[DFT-r2SCAN] polar orthorhombic Hf₀.₅Zr₀.₅O₂ (Pca2₁) with C on 1.56% of anion sites, charge-compensated by vacancies on 1.56% of O sites, zero stress, one Hf₁₆Zr₁₆CO₆₂ SQS supercell, coherent switching path through the t-phase (remark: not checked against measurements): energy barrier for polarization reversal = 34.9 meV per formula unit, end-point energy difference of the switching path (final minus initial) at fixed dopant arrangement = -0.5 meV per formula unit, c-axis spontaneous polarization, half the polarization change on switching = 45.3 μC/cm²
[r2SCAN molecular dynamics] Si2N2O, recoiling N atom, sinoite structure, axes c < b < a, bonded to 3 Si, 200-atom cell at 0 K, kicked along [-0.36 -1 0.1], 69° from pointing at a bonded neighbour, on a line that passes 0.2 Å from the O atom 4.1 Å ahead, one trajectory after a recoil of 17.2 eV: recoil atom kinetic energy after 294.16 fs = 0.11 eV
[DFT-r2SCAN] beta-Ga₂O₃ in C2/m, no. 12, Ce atom occupying a Ga lattice site, octahedral Ga site, +1 charge state: on-site force constant of Ce along the softest direction = 15.9 eV/Å², middle eigenvalue of the on-site force-constant matrix of Ce = 22.5 eV/Å², Ce self-force constant along the stiffest principal axis = 27.3 eV/Å²
[rev-vdW-DF2] bare rutile SnO₂(110), ordered monolayer of the phosphonic acid C12H11O3P (R-PO(OH)2 → RPO3H* + H*, R = biphenyl-4-yl, H* on a surface anion), 3.11 molecules/nm², 2 per cell (remark: this kind of calculation missed its lab check; sensitive to the slab's thickness; such changes were mostly too negative; a proton has passed between the heads, so the equation gives their average form): ΔWF upon coating (vacuum-level offset, band bending not included) = -1.85 eV
[DFT-PBEsol] perovskite SrZrO₃:Sn (4 Sn_Zr per 8 f.u.), single SQS, relaxed to zero stress (remark: not checked against measurements): excess energy over a mechanical mixture of 0.5 perovskite SrZrO₃ and 0.5 perovskite SrSnO₃ = -45.3 meV per formula unit
[ωB97X-D3(BJ)] the gas-phase ligand exchange Rh(EtCp)(cod) + AlH3 → RhH(cod) + AlH2(EtCp), cod: 1,5-cyclooctadiene: length of the first reactant's rhodium–carbon bond undergoing reaction = 2.21 Å, MBO of the reacting Rh–C bond in reactant 1 = 1.80, q(Rh) (Hirshfeld, reactant 1) = 0.35 e, R_Al–H (reacting bond in reactant 2) = 1.59 Å, Al–H Mayer bond order in the second reactant (reacting bond) = 0.95, Hirshfeld (stockholder) charge of aluminum in the second reactant = 0.49 e
[PBEsol ΔSCF on r2SCAN+rVV10 geometries] hydroxylated monoclinic HfO2(-111), with 2.3 terminal OH and 2.3 bridging OH per nm², C atom (in C7H12HfNO; bonded to H, 2 C and Hf; one of 5 alike) of the adsorbed product of the step O-Hf(C5H5)(NMe2)2* + H2O → O-Hf(C5H5)(NMe2)(OH)* + HNMe2 (earlier: HfCp(NMe2)3 binds at O-H and loses NMe2 as HNMe2), coverage 0.76 per nm² (remark: not checked against measurements; the product may have lower forms): C 1s XPS chemical shift vs. C bonded to H, 2 C and Hf in the free HfCp(NMe2)3 molecule = -0.05 eV
[r2SCAN + one-dimensional multiphonon theory with HSE06 coupling] monoclinic ZrO₂, N interstitial, N↑ − N↓ equivalent to 1 μB at q = 0 and 0 μB at q = -1, higher-lying local minimum at q = 0 (remark: one charge is never the lowest (negative U); the host also self-traps holes; from an extrapolated curve; other routes probably dominate; near or past the s-wave limit, so it only shows fast capture; depends on where the coupling is taken; such values missed their lab check badly, and real capture can be far faster): hole capture cross-section σp at 300 K via direct multiphonon emission, defect charge q = -1 before capture = 1.4e-14 cm²
[DFT-HSE06] rutile TiO2 in P42/mnm, Tc on Ti's site, charge -2, spin 3/2, about Cs symmetry, nucleus: O with 2 Ti at 1.87 to 2.01 Å and 1 Tc at 1.97 Å, 1.97 Å from the atom with the most spin (remark: this charge is never the stable one): isotropic hyperfine parameter a for ¹⁷O = 4.63 MHz, ¹⁷O anisotropic HFCC A_aniso (A∥ = A_iso + 2A_aniso) = 0.56 MHz, nuclear quadrupole coupling constant of ¹⁷O = -2.16 MHz, η = 0.70, N↑ − N↓ in the atom's Voronoi cell = 0.082 electrons, integrated s spin density inside the atomic PAW sphere = -0.002 electrons
[BEEF-vdW on rev-vdW-DF2 geometries] bare tetragonal SrTiO3(001), SrO-ended, ordered monolayer of the phosphonic acid C10H6F17O3P (R-PO(OH)2 → RPO3H* + H*, R = 1H,1H,2H,2H-perfluorodecyl, H* on a surface anion) (remark: not checked against measurements; a small difference, which magnifies errors; at one density or more, protons moved, so the layer isn't quite the equation's product; at one density or more, includes a rearrangement of the surface): incremental reaction energy per added molecule (1.65 → 2.20 nm⁻², negative if exothermic) = -4.4 eV, incremental reaction energy per added molecule (2.20 → 3.30 nm⁻², negative if exothermic) = -3.5 eV
[r2SCAN+rVV10] Ti on the Ga site at the 180° domain boundary on the (213̄0) plane in wurtzite GaN, IDB* wall with one kink per 2.5 unit cells, moving by kink propagation, q = +1, wall area per defect 87 Å² (remark: not checked against measurements): pristine-wall migration barrier for the same area of wall = 1.138 eV
[r2SCAN+rVV10 on r2SCAN geometries] B2 Hf1 in P6/mmm, no. 191, (101̄0) cleavage, AlB₂-type, stepped cleavage surface, 4.69 × 4.69 Å in-plane cell at an inter-axis angle of 96° (remark: not checked against measurements; r2SCAN probably overstates the clean faces' magnetism): work of cleavage into two relaxed surfaces with the energetically most favourable structure found at the r2SCAN level = 8.18 J m-2
[r2SCAN+rVV10//rev-vdW-DF2] reaction Rh(MeCp)* + H* → Rh* + MeCpH* on Rh(100), MeCpH: 1-methylcyclopentadiene (remark: this method puts whole depositions too far uphill; a ligand is bound by another atom than usual; an adsorbate's ring lies on the surface, and has nearly left its metal): energy change of the surface reaction, each species adsorbed on its own = 0.71 eV
[DFT-r2SCAN] half-monolayer O on Mo(110), (2×1) structure with O in threefold-coordinated hollow sites, one impact of a neutral 35 eV Ar atom, 0° incidence, aimed 0.1 Å from the midpoint of the widest opening between the uppermost atoms, line of flight 1.57 Å from a Mo atom lying 0.1 Å beneath the top and 1.60 Å from another Mo atom lying 0.1 Å beneath the top, T_slab = 0 K, at the force maximum on the projectile (remark: not checked against measurements; one trajectory, not a mean): E_pot − E_pot(slab at rest, projectile at ∞) = 18.69 eV
[PBEsol on r2SCAN geometries] Mo1 S2, Mo PKA, 2H polytype, 6-fold S-coordinated, 150-atom supercell at 0 K, r2SCAN+rVV10 lattice constants, recoil ~3° off a bond axis, pointing away from that neighbour, 42° from the nearest bond direction, 47° from the c axis, impact parameter 1.3 Å to the S atom 3.8 Å ahead, single trajectory at a 27.1 eV recoil (remark: not checked against measurements): stored defect energy after relaxation = 8.48 eV
[rev-vdW-DF2] SiH₃Cl* → SiH₃* + Cl* on Si-terminated C54-TiSi₂(111) with preadsorbed C₆H₆ at 1.7 nm⁻², 1.82 nm² of surface per periodic cell (remark: this method missed its lab check on clean surfaces' barriers; only an estimate, as no saddle converged; the clean surface's value is doubtful; the clean surface's cell may differ in width): transition-state energy relative to that on the clean surface, both referenced to the gas phase = -0.31 eV